DFT results

Q: What does DFT (r2SCAN) give for Ta$_{41}$Sb$_8$Se$_8$ [P4/mmm, tetragonal]?
A: The density is 12.55 g/cm³, the energy above competing phases is 75 meV/atom, the cohesive energy is 6.68 eV/atom and the states at Fermi level is 0.52 per eV per atom.

Task: estimate the r2SCAN+U result for TiGdSiO$_5$ [P-1, triclinic].
Answer: density 5.50 g/cm³ and energy above competing phases -19 meV/atom

Q: What does DFT (r2SCAN) give for monoclinic Mo$_2$ZrO$_8$ [C2/c, monoclinic]?
A: The density is 4.75 g/cm³, the energy above competing phases is 22 meV/atom and the cohesive energy is 6.12 eV/atom.
Measurements on it find a density of 4.771 g/cm³ (monoclinic, powder, X-ray density, X-ray diffraction).

Task: estimate the DFT (r2SCAN) result for K3Ta2As4O12Cl [P-3].
Answer: density 4.33 g/cm³, energy above competing phases 71 meV/atom and cohesive energy 5.01 eV/atom

Task: estimate the DFT (r2SCAN) result for Al$_4$La$_2$Ba$_6$O$_{15}$ [Cmc2$_1$, orthorhombic].
Answer: density 5.76 g/cm³ and cohesive energy 6.11 eV/atom

Task: estimate the DFT (r2SCAN) result for Ta$_3$Hf$_2$Sr$_3$NaN$_{10}$ [P1, triclinic].
Answer: density 8.30 g/cm³ and cohesive energy 6.18 eV/atom

Task: estimate the DFT (r2SCAN) result for Na2V6C11 [Fmmm].
Answer: density 3.85 g/cm³, energy above competing phases 116 meV/atom, cohesive energy 6.26 eV/atom and states at Fermi level 0.43 per eV per atom

Task: estimate the rev-vdW-DF2 result for AgBr [Cmcm, orthorhombic].
Answer: density 6.85 g/cm³ and energy above competing phases 35 meV/atom
As measured, AgBr (Fm-3m) has a density of 6.47 g/cm³ (single crystal, 293 K).

Q: What does DFT (r2SCAN) give for Mo$_6$Zn$_7$Ca$_5$O$_{30}$ [P1, triclinic]?
A: The density is 4.62 g/cm³, the energy above competing phases is 76 meV/atom and the cohesive energy is 5.21 eV/atom.

Q: What does r2SCAN+rVV10 give for CaIn2AlH4 [I-42m]?
A: The density is 3.95 g/cm³, the cohesive energy is 2.59 eV/atom and the states at Fermi level is 0.255 per eV per atom.

Q: What does DFT (r2SCAN) give for AlGa$_3$Ni$_4$ [Im-3m, cubic]?
A: The density is 8.24 g/cm³, the energy above competing phases is 31 meV/atom, the cohesive energy is 4.28 eV/atom and the states at Fermi level is 0.41 per eV per atom.

Task: estimate the DFT (r2SCAN) result for Sn$_5$O$_6$ [P-1, triclinic].
Answer: density 5.79 g/cm³, energy above competing phases 46 meV/atom and cohesive energy 4.52 eV/atom